amorphous SiO₂ with a surface OH density of 4.1 nm⁻², etch step (*O)SiF3 + COF2(g) → *OCOF + SiF4(g) (COF2 breaking the last Si-O back bond; once the site has reacted with 2 HF), initial d(Si-F) = 1.56, 1.57, 1.57 Å and d(Si-O) = 1.60 Å at the reacting Si, 1.60 Å bond broken, cell area 1.45 nm² / transition-state theory on RPBE//r2SCAN+rVV10 (remark: r2SCAN+rVV10 missed its lab check on barriers; one patch of a glass that a learned potential made; one site of one small amorphous model; the surface is metastable, as it has a lower form) / log₁₀ of the barrier-crossing rate (s⁻¹ per free site) from the gas phase at 25 °C and 1 Torr: -34.6 / log₁₀ of the barrier-crossing rate (s⁻¹ per free site) from the gas phase at 250 °C and 1 Torr: -19.6 / log₁₀ of the barrier-crossing rate (s⁻¹ per free site) from the gas phase at 600 °C and 1 Torr: -11.5